- ZrTa2Fe3 (space group No. 123): PET-OMat-S (machine-learned potential) V/N 14.9 Å³/atom